DFT-r2SCAN run on triclinic Pb3LaTiNb3O14 (P1) finished: calculated EP at the smallest direct gap = 0.01 eV
vdW-DF3-opt2 run on tetragonal PdRe2O8 (P-4) finished: volume per atom = 16.9 Å³ per atom
Boltzmann transport with scattering in proportion to the density of states (r²SCAN's bands fitted to HSE06's, with spin-orbit coupling) run on rhombohedral PbSnPoTe (R3m), temperature: 300, bands: hse06 finished: Seebeck coefficient S at 300 K and zero doping for a scattering rate proportional to the density of states = -41 uV/K
DFT-r2SCAN run on tetragonal RuPt5(102) (P4/mmm) finished: γ_surf = 1.98 J/m2